First-principles data

Calculations on a pair made of H at an interstitial site and the O vacancy (H_{i}–V_{O}) in monoclinic ZrHfO4 [Pc, No. 7] (polar orthorhombic phase, Hf and Zr in alternate (001) planes, charge -2, spin 1/2, on the O site with 1 Hf and 2 Zr at a mean 2.11 Å, about C1 symmetry, nucleus: Zr with 1 H at 2.10 Å and 6 O at 2.10 to 2.75 Å, 3.17 Å from the atom with the most spin) with HSE (remark: hardly checked against measurements for such a metal; much of the isotropic part may be the PAW potential's error; the isotropic part is numerically unsure by about 3 MHz; the orbital term is left out, and may be large; the isotropic part lacks core polarization) yield a ⁹¹Zr isotropic hyperfine coupling constant of -44.9 MHz.
With HSE, we obtain for a vacancy of O next to interstitial H in monoclinic ZrO2 [P21/c] (charge -2, spin 1/2, on the O site with 4 Zr at a mean 2.21 Å, about C1 symmetry, nucleus: Zr with 1 H at 2.07 Å and 6 O at 2.07 to 2.31 Å, 3.27 Å from the atom with the most spin) (remark: hardly checked against measurements for such a metal; much of the isotropic part may be the PAW potential's error; the isotropic part is numerically unsure by about 3 MHz; the orbital term is left out, and may be large; the isotropic part lacks core polarization) a ⁹¹Zr isotropic hyperfine coupling constant of 0.66 MHz.